At the r²SCAN level, the (001) surface of Ti2SnO5 (space group P21/m) shows a surface formation energy of 0.34 J/m^2.

At the r²SCAN level, the (110) surface of Pr2NdSi2 (space group P4/mbm) shows a surface formation energy of 1.10 J/m^2.

According to r²SCAN, a (001) slab of AuRhLa2 (space group P2_1/m) has a surface formation energy of 0.91 J/m^2.

At the r²SCAN level, the (21-31) surface of LaMg6Zn4 (space group P-6m2) shows a surface formation energy of 1.03 J/m^2.

At the r²SCAN level, a (311) slab of Nb2Bi2SrO9 (space group Cmc2_1) shows a surface formation energy of 0.90 J/m^2.

At the r²SCAN level, a (010) slab of Na16Rb8Sb8TeSe31 (space group Cm) shows a surface formation energy of 0.30 J/m^2.

According to GGA-PBEsol, a (104) slab of Ir2SrGe2 (space group I4/mmm) has a surface formation energy of 1.29 J/m^2.

At the r²SCAN level, a (102) slab of Bi7YAg8K8Cl40 (space group P-1) shows a surface formation energy of 0.12 J/m^2.

According to r²SCAN, the (120) surface of Y17Bi6InO36 (space group P1) has a surface formation energy of 0.89 J/m^2.

At the r²SCAN level, a (201) slab of Al5ZnHf2 (space group Pbam) shows a surface formation energy of 1.38 J/m^2.

According to r²SCAN, a (021) slab of Cu5Pd5Sm2 (space group Cmmm) has a surface formation energy of 1.47 J/m^2.

At the r2SCAN+rVV10 level, a (10-1) slab of Sc3GeSe2 (space group C2/m) shows a surface formation energy of 0.83 J/m^2.

At the r2SCAN+rVV10 level, a (11-26) slab of Al4CdAs4Se (space group R3m) shows a surface formation energy of 0.99 J/m^2.

According to r²SCAN, a (213) slab of Ra3GeO5 (space group I4/mcm) (remark: may be polar) has a surface formation energy of 0.95 J/m^2.

At the r²SCAN level, a (111) slab of SnAu2Lu2 (space group P4/mbm) shows a surface formation energy of 1.16 J/m^2.

At the r²SCAN level, a (201) slab of Cu5Pd2 (space group C2/c) shows a surface formation energy of 1.48 J/m^2.